Simulation summary

## K2AsTe2 (Pnma, No. 62)
r2SCAN+rVV10 results
K 3p PDOS per atom integrated over occupied states: 6.0
occupied K 3p band centre relative to the VBM: -13.98 eV
As 4s PDOS per atom integrated over occupied states: 1.8
occupied As 4s band centre relative to the VBM: -10.75 eV
As 4p PDOS per atom integrated over occupied states: 3.2
occupied As 4p band centre relative to the VBM: -3.44 eV

## elemental phosphorus (P) (Imma, No. 74)
DFT (r2SCAN) results
P 3p PDOS per atom integrated over occupied states: 3.3
P 3p-band center vs. EF (occupied states): -5.45 eV

## gadolinium palladium oxide (Gd5Pd2O12) (C2/m, No. 12)
DFT (r2SCAN) results
Gd 5d PDOS per atom integrated over occupied states: 1.2
Gd 5d-band center vs. EF (occupied states): -2.38 eV
Gd 4f PDOS per atom integrated over occupied states: 7.1
Gd 4f-band center vs. EF (occupied states): -2.28 eV
Pd 4d PDOS per atom integrated over occupied states: 7.8
Pd 4d-band center vs. EF (occupied states): -4.01 eV

## ZrTe4Cl6 (P-1, No. 2)
r2SCAN+rVV10 results
Zr 4d PDOS per atom integrated over occupied states: 2.4
Te 5s PDOS per atom integrated over occupied states: 1.9
occupied Te 5s band centre relative to the VBM: -10.56 eV
Te 5p PDOS per atom integrated over occupied states: 3.7
occupied Te 5p band centre relative to the VBM: -2.33 eV
Cl 3p PDOS per atom integrated over occupied states: 5.5

## Ba2CaPt4Sn3 (P-4m2)
DFT (r2SCAN) results
Sn 5p PDOS per atom integrated over occupied states: 3.1
Sn 5p-band center vs. EF (occupied states): -2.95 eV

## yttrium cobalt iridium boride (Y2Co2IrB6) (Cmmm, No. 65)
DFT (r2SCAN) results
Y 4d PDOS per atom integrated over occupied states: 2.0
Y 4d-band center vs. EF (occupied states): -3.55 eV
Co 3d PDOS per atom integrated over occupied states: 7.8
Co 3d-band center vs. EF (occupied states): -1.74 eV
Ir 5d PDOS per atom integrated over occupied states: 7.8
Ir 5d-band center vs. EF (occupied states): -3.27 eV

## Ca2Pd6As2P3 (I4/mmm)
DFT (r2SCAN) results
Pd 4d PDOS per atom integrated over occupied states: 9.3
Pd 4d-band center vs. EF (occupied states): -3.51 eV
As 4s PDOS per atom integrated over occupied states: 1.6
As 4s-band center vs. EF (occupied states): -11.99 eV
As 4p PDOS per atom integrated over occupied states: 3.8
As 4p-band center vs. EF (occupied states): -4.36 eV

## potassium strontium cobalt hydride (KSrCoH6) (F-43m, No. 216)
DFT (r2SCAN) results
K 3p PDOS per atom integrated over occupied states: 6.0
occupied K 3p band centre relative to the VBM: -12.46 eV
Co 3d PDOS per atom integrated over occupied states: 7.9
occupied Co 3d band centre relative to the VBM: -0.58 eV
H 1s PDOS per atom integrated over occupied states: 1.4
occupied H 1s band centre relative to the VBM: -2.37 eV